DFT results

3C-SiC [F-43m], (110) surface, 7.7 Å film, hydrogen-capped by PBEsol -> surface formation energy with respect to the bulk and H<sub>2</sub> molecules -0.059 J m⁻²
4H-Ge, (0001) surface plane, 20.0 Å film, hydrogen-capped by rSCAN (remark: doubtful: it includes the strain energy of another functional's geometry) -> surface formation energy with respect to the bulk and H<sub>2</sub> molecules 0.265 J m⁻²
2H-SiGe, (11-20) surface plane, 3.9 Å film, hydrogen-capped by r2SCAN (remark: doubtful: it includes the strain energy of another functional's geometry) -> surface formation energy with respect to the bulk and H<sub>2</sub> molecules 0.230 J m⁻²